MgCd₂ZnS₄ (No. 7) by DFT-r2SCAN -> net moment 0.00 μB per atom
KGe₃₀MoTe₈Se₂₄ (No. 8) by r2SCAN+rVV10 (remark: the magnetic order is undecided) -> net moment 0.05 μB per atom
BaLa26HfAs26 (Pm-3m) by r2SCAN+rVV10 -> net moment 0.00 μB per atom
Ba₅Ru₄O₁₅ (No. 166) by DFT-r2SCAN -> net moment 0.00 μB per atom
SnSb₂O₃(TeO₃) (No. 12) by DFT-r2SCAN -> net moment 0.00 μB per atom
Lu₅Pd₂Cu (No. 140) by DFT-r2SCAN -> net moment 0.00 μB per atom
MgTiTeO₆ (No. 149) by PBE0 -> net moment 0.00 μB per atom
CaRuO₄ (No. 60) by r2SCAN+rVV10 -> net moment 0.00 μB per atom
Ti2VN3 (Pnma) by DFT-r2SCAN -> net moment 0.00 μB per atom
AgCdF₃ (No. 62) by DFT-r2SCAN -> net moment 0.00 μB per atom
YPt5In2 (I4/mmm) by DFT-r2SCAN -> net moment 0.00 μB per atom
Ni₁₃Ir₈B₈ (No. 225) by DFT-r2SCAN -> net moment 0.15 μB per atom
NiMnFeSb2(PO4)6 (P1) by r2SCAN+U -> net moment 0.00 μB per atom
Sc₂V₄O₉ (No. 165) by DFT-HSE06 -> net moment 0.00 μB per atom
AgSc₁₅O₁₅(SeO₃)₇(SeO₄) (No. 1) by DFT-r2SCAN -> net moment 0.00 μB per atom
Ba9Zr8TeO27 (Cm) by DFT-r2SCAN -> net moment 0.00 μB per atom
zirconium tritelluride (ZrTe₃) (No. 12) by r2SCAN+D4 -> net moment 0.00 μB per atom
Ba₂AgInTe₃ (No. 64) by r2SCAN+rVV10 -> net moment 0.00 μB per atom
Sr₆La₆RhPd₂₄Zn₈ (No. 221) by DFT-r2SCAN -> net moment 0.00 μB per atom
CsAg₂VSe₃S (No. 1) by DFT-r2SCAN -> net moment 0.00 μB per atom
PtTlPb (No. 216) by DFT-r2SCAN -> net moment 0.00 μB per atom
Hf₃TeSe₅ (No. 157) by r2SCAN+rVV10 -> net moment 0.00 μB per atom
Cu₂Mg₁₁Zn₁₅Te₂₇ (No. 160) by DFT-r2SCAN -> net moment 0.00 μB per atom
potassium tetratungstate (K₂W₄O₁₃) (No. 147) by r2SCAN+rVV10 -> net moment 0.00 μB per atom